Simulation summary

At the DFT-HSE06 level, IrPtSi2 (Pmc21) shows an average volume per atom of 14.5 Å^3/atom.
At the DFT-HSE06 level, B3P2N (P3m1) shows an average volume per atom of 9.6 Å^3/atom.
According to HISS, NbMnFeSn (#216) has an average volume per atom of 13.9 Å^3/atom.
At the DFT-PBEsol level, K2PtSe2 (Immm) (on the lattice of K2PtS2) shows a min. optical phonon freq. at Γ (imag. as negative) of 57.94 1/cm, a mean high-frequency relative permittivity of 6.589 and a static refractive index n(0) averaged over directions of 2.567.
According to mBEEF, Mg2AuN (R3m) has a formation enthalpy of -0.70 eV per atom.
According to DFT-PBEsol, Pt$_{3}$Pd$_{3}$GeSi$_{2}$ (#189) has an electronic DOS in a window of about ±0.2 eV centered on the Fermi energy of 0.186 states/eV per atom, a G$_{Hill}$ of 50.92 GPa, a Young's modulus (Voigt–Reuss–Hill average) of 141.4 GPa, an elastic constant C$_{11}$ of 272.4 GPa, an elastic constant C$_{12}$ of 199.3 GPa and an elastic constant C$_{13}$ of 187.1 GPa.
According to DFT-HSE06, K$_{4}$SSe (#12) has a calculated band gap E$_{g}$ of 2.54 eV.
At the DFT-PBEsol level, InGa3Al4P8 (R3m) shows a min. optical phonon freq. at Γ (imag. as negative) of 37.40 1/cm, a mean high-frequency relative permittivity of 9.482 and a static refractive index n(0) averaged over directions of 3.079.